Calculated properties

We ran r2SCAN on a (01$\bar{1}$2)-oriented CuAl$_2$Cr$_3$S$_8$ surface (R3m) (remark: may be polar) and found that its surface formation energy is 0.68 J m⁻².

We ran HSE06 on lithium tetrasilicate (Ccc2) and found that its theoretical band gap E$_g$ is 7.29 eV.

When Mn$_2$IrB$_5$ (P$\bar{3}$m1) is calculated with r2SCAN, the volume is 8.4 Å^3/atom.

When VMoC2 (P63/mmc) is calculated with r2SCAN, the shear modulus μ is 191 GPa and the Young's modulus E is 481 GPa.

When Cd$_4$OTe$_3$ (I$\bar{4}$2m) is calculated with r2SCAN+rVV10, the volume is 28.7 Å^3/atom.

We ran RPBE on a (001)-oriented LiRh$_2$O$_4$ surface (P2/m) (remark: relaxed again to a c axis 8% longer than its try's) and found that its DFT (RPBE) adsorption energy for O* is 3.52 eV.

When TiNb$_2$S$_6$ (P6$_3$/mcm) is calculated with vdW-DF3-opt2, the ΔE$_f$ is -1.16 eV/atom.

When CaZr(AsO4)2 (I-4m2) is calculated with HSE06, the magnetic moment per atom is 0.00 Bohr magnetons per atom.